Compound; Space group; Case; Functional; Remark; Binding energy (positive if they attract) (Mg_Hf(0) + Mg_Hf(0) → Mg_Hf–Mg_Hf(0)) [eV]
monoclinic hafnium dioxide; P2_1/c, #14; magnesium-magnesium pair (MgHf–MgHf); HSE06; the host may rearrange around Mg_Hf–Mg_Hf(0); 0.76